Computed values

r2SCAN gives an In atom (bonded to 5 O; 3.10 Å from the defect) at interstitial H (charge -1; as H on metal; nearest metals In at 1.8 Å, Ga at 2.8 Å, In at 3.1 Å, In at 3.1 Å and Zn at 3.2 Å) in amorphous InGaZnO4 of low density (4.75 g/cm³) (remark: such values missed their lab check, which had only other elements; a learned potential made the glass; usually not the lowest form at this charge) a quadrupole coupling C_Q of ¹¹⁵In of 278 MHz and a field-gradient asymmetry η of 0.39.
RPBE//rev-vdW-DF2 predicts that the reaction Ti(cyclo[CCHCHCHCH])* → Ti* + cyclo[CCHCHCHCH]* on Si-terminated C54-TiSi2(111) precovered with 8.8 Si per nm² (lateral cell area: 1.36 nm²) (remark: this method puts whole depositions too far uphill) has a reaction energy (each species adsorbed separately) of 1.75 eV.
ωB97M-V//ωB97X-D3(BJ) predicts that the reactant complex of the gas-phase oxidative addition Rh(C2H4)(acac) + SiH2Cl2 → Rh(SiH2Cl)(C2H4)(acac)Cl (singlet; acac: acetylacetonate) (remark: not checked against measurements) has an enthalpy at 298 K relative to the separated reactants of -171.6 kJ/mol.
r2SCAN-D4/SMD//B3LYP-D4 gives Ge-Ge scission by H2O(l) (Ge model cluster: GeF3-GeH3) (associative pathway in pure water, 3 extra explicit H2O) (remark: this method missed its lab check; no saddle was found, so a constrained structure stands in for it) a Gibbs energy of the first transition state relative to the separated reactants (Ge-O forms, 25 °C) of 25.0 kJ/mol.
ωB97X-D3(BJ) gives gaseous ZrF(NH2)⁻ (doublet, anion of: amidofluorozirconium) a Hirshfeld charge on the Zr atom of -0.30 e, a Hirshfeld charge on the F atom of -0.37 e, a Hirshfeld charge on the amido ligand of -0.33 e, a Hirshfeld spin population on the Zr atom of 0.99, a Hirshfeld spin population on the F atom of 0.01 and a Hirshfeld spin population on the amido ligand of 0.00.
PBEsol on r2SCAN geometries gives substitutional Sb solute on the Te site at a coherent (111) twin boundary in cubic ZnTe (zinc telluride) [No. 216] (rotation-type twin, total supercell charge -1) (remark: not checked against measurements) a segregation energy (on the site nearest the fault plane, negative if bound, from the side of the polar fault on which the guest's energy is lower) of 0.012 eV and a segregation energy (on the lowest site near the fault, negative if bound, from the side of the polar fault on which the guest's energy is lower) of 0.000 eV.
DD-RSH-CAM predicts that the point defect P_i in monoclinic WO3 (tungsten trioxide) [No. 14] (remark: this charge state isn't settled) has a distance from the P atom to its nearest neighbour, O (charge +5) of 1.50 Å, a distance from the P atom to its nearest neighbour, O (charge +3) of 1.64 Å and a distance from the P atom to its nearest neighbour, O (charge +2) of 1.61 Å.
r2SCAN predicts that P on the Sc site at the coincidence interface between Al3Sc(111) and O-terminated α-quartz SiO2(0001) (Γ = 1/0.87 atoms/nm², 3:4 interface supercell, twisted by 30°, SiO2 lattice strained 1.7% and 1.7%) (remark: not checked against measurements; an idealized interface, with no sites tried inside the SiO2; the partner has distorted; a lower structure may exist; the solute relaxes over 1 Å off that site) has a segregation energy from a substitutional site in bulk Al3Sc (negative if bound) (most stable site) of -3.41 eV.
r2SCAN+rVV10 gives Br2 on an otherwise clean Rh(111) surface (coverage 1.01 per nm², reacted: split into 2 × Br (on Rh), 1 Br-Br bond opened) a shortest bond from adsorbate Br to surface Rh of 2.53 Å.
rev-vdW-DF2//r2SCAN+rVV10 predicts that the reaction [C6H4N3]* + Ru(EtCp)2 → EtCp* + [C6H4N3]Ru(EtCp) (Ru(EtCp)2 = bis(ethylcyclopentadienyl)ruthenium) at a full inhibitor layer of benzotriazole (bound by benzotriazole + OH* → C6H4N3* + H2O; 2.1 per nm²), less one molecule per cell, on amorphous SiO2 with 4.1 OH/nm² (slab cell with a surface area of 1.45 nm²) (remark: not checked against measurements; one patch of a glass that a learned potential made; the reference layer relaxed to a lower form; the separated products may be too high; the slab has a lower form) has a reaction energy (from the separated reactants to the separated products) of 2.65 eV.
HSE06 + transition-state theory with a kT/h prefactor gives near-interface Si dangling bond (back bonds: 2 Si, 1 O) in a Hf0.5Zr0.5O2/SiO2/Si(001) stack (0.6 Å into the Si from interface 1, the upper (001) face of Si against SiO2, total charge 0, reaction: Si• + H2 → Si-H + H) (remark: one path at one site in one model; the released atom ends up bonded, not free; this method missed its lab check) a log10 of the zero-point-corrected forward rate per second (at 125 °C) of 3.3, a log10 of the zero-point-corrected forward rate per second (at 400 °C) of 7.4, a log10 of the zero-point-corrected reverse rate per second (at 125 °C) of 5.5 and a log10 of the zero-point-corrected reverse rate per second (at 400 °C) of 8.8.
r2SCAN gives B at the Σ3 (112)[1-10] CTB in BCC Mo (solute in interstitial positions, 8.22 per nm² of boundary area) a shortest B-Mo distance of 2.10 Å, a Bader charge of the B solute of -1.02 e and an expansion normal to the boundary, relative to the clean one of 0.45 Å.
r2SCAN+rVV10 predicts that the reaction N-H* + Hf(NEtMe)4 → N-Hf(NEtMe)3* + HNEtMe (first ligand exchange) on AlN(10-10) passivated with NH2 on Al and H on N, one on each top-layer atom (lateral cell area of 0.93 nm²) (remark: crowded by its periodic images) has a H-N distance at the transition state (a bond that the reaction forms) of 1.31 Å, a Hf-N distance at the transition state (a bond that the reaction forms) of 2.37 Å, a N-H distance at the transition state (a bond that the reaction breaks) of 1.32 Å, a Hf-N distance at the transition state (a bond that the reaction breaks) of 2.24 Å and a lower bound on the transition state's imaginary frequency of 1267 cm-1.
HSE06 + Boltzmann transport with a constant mean free path gives tetragonal V5Si3 (pentavanadium trisilicide) [No. 140] (crystal structure from r2SCAN) (remark: the same calculation in r2SCAN missed its lab check; the mean Hall coefficient's sign depends on the scattering that is assumed) an ordinary weak-field Hall coefficient at 295 K (negative if electron-like) (field along a) of 2.77 ×10⁻¹⁰ m³/C, an ordinary weak-field Hall coefficient at 295 K (negative if electron-like) (field along c) of 9.85 ×10⁻¹⁰ m³/C and an ordinary weak-field Hall coefficient at 295 K (negative if electron-like) (averaged over directions) of 5.13 ×10⁻¹⁰ m³/C.
HISS gives Ga-site W with added F close to the a-Al2O3/a-InGaZnO4 interface (0.5 angstroms inside the InGaZnO4 (amorphous) from interface 1) (remark: one site in one model; shallow levels aren't counted; includes a wider rearrangement of the stack) a stable charge with the Fermi level at the VBM of amorphous InGaZnO4 of 2 e and a stable charge with the Fermi level at the CBM of amorphous InGaZnO4 of 1 e.
LDA predicts that the noncentrosymmetric orthorhombic Pca2₁ polymorph of HfO2 ((101) film, biaxial strain ε = 0%, uniform switching, tetragonal pathway) (remark: not checked against measurements) has a switching barrier of 80.8 meV per formula unit and a spontaneous polarization (half the charge switched along c) of 56.8 μC/cm².
rev-vdW-DF2 predicts that the band of the Si-C stretch of CH bonded to C and Si (mixed with the motion of the slab's own bonds; 2 modes per cell) at the reacting site after the step C2H2(g) → C2H2* (at the two atoms of one dimer (bare Si and bare Si)) on otherwise H-covered Si(001)-2×1 (2.4 nm² cell) (remark: the product may have lower forms) has a mean length of the stretching bonds of 1.908 Å.
optB88-vdW//r2SCAN+rVV10 gives the reaction O-[C3H9Si]* + MoCl5 → O-MoCl4* + [C3H9Si]Cl at a full inhibitor layer of (dimethylamino)trimethylsilane (bound by SiMe3(NMe2) + H* → SiC3H9* + C2H7N; 2.5 per nm²), less one molecule per cell, on amorphous Si2N2O (1.7 NH2/nm², 3.4 OH/nm², 3.4 NH/nm²) (slab cell with a surface area of 1.18 nm²) (remark: not checked against measurements; its edge-sharing tetrahedra may be unusually reactive; one patch of a glass that a learned potential made; the slab has a lower form) a transition-state energy (relative to the separated reactants) of 1.35 eV, an activation barrier (from the adsorbed state) of 2.25 eV and a reaction energy (from the separated reactants to the separated products) of 0.10 eV.
LAK on r2SCAN geometries gives SnO2 (P42/mnm) with Ti on 4.17% of the Sn sites (1.1×10²¹ cm⁻³) (periodic array of neutral dopants, at the undoped r2SCAN lattice, no spin-orbit coupling) (remark: not checked against measurements) a number of free carriers per dopant in the host's bands of 0.00.
rev-vdW-DF2//r2SCAN+rVV10 gives the reaction Ge-H* + SiH3Cl → Ge-SiH3* + HCl on Ge(100)-(2×1), with one H on each dimer atom (1.28 nm² cell) (remark: not checked against measurements) a reaction energy (from the separated reactants to the adsorbed products) of 0.28 eV, a reaction energy (from the separated reactants to the separated products) of 0.42 eV and a desorption energy of the gaseous product of 0.15 eV.
LAK on r2SCAN geometries predicts that heavily doped SiGe (F-43m) with 0.926% substitution of Ge by In ([In] = 2.2×10²⁰ cm⁻³) (long-range-ordered alloy, regularly spaced neutral dopants, constrained to the pristine r2SCAN cell, no SO coupling) (remark: not checked against measurements) has a Fermi level below the valence band edge of 0.120 eV and a Fermi level below the conduction band edge of 1.179 eV.
PBEsol + Landauer transport predicts that the Σ29 (730)[001] symmetric tilt grain boundary in rock-salt TiN (remark: the same calculation in r2SCAN missed its lab check on pure metals' clean boundaries) has a specific resistance of 1.59 fΩ m², a mean electron reflection probability of 65.7 % and a Landauer conductance per area of 0.4139 ×10¹⁵ S/m².
r2SCAN+rVV10 predicts that a C atom (in C3H8AlO2; bonded to 3 H and C; one of 2 alike) of the adsorbed product of the step O-AlMe(OiPr)* + H2O → O-Al(OH)(OiPr)* + CH4 (earlier: AlMe2(OiPr) monomer binds at O-H and loses Me as CH4) on hydroxylated alpha-phase Al2O3 (0001) with 15.3 × 10¹⁴ bridging OH groups per cm² (0.73 nm⁻² coverage) (remark: the product may have lower forms) has a bond length C-H of 1.09 Å, a bond length C-C of 1.53 Å and a height above the adsorbate-free surface's top heavy atom of 3.3 Å.
r2SCAN predicts that N on C's site at the C core of the basal 30° Shockley partial in SiC [P63mc] (4H polytype, Burgers vector 1/3⟨1-100⟩, line along ⟨11-20⟩, glide plane (0001), core structure: glide set, with its core atoms paired along the line, one defect per 12.3 Å of line) (remark: this method missed its lab check in Si) has a binding energy to the dislocation (positive if they attract, Fermi level 0.44 eV above the valence band) of 0.86 eV and a binding energy to the dislocation (positive if they attract, Fermi level 1.85 eV above the valence band) of 2.73 eV.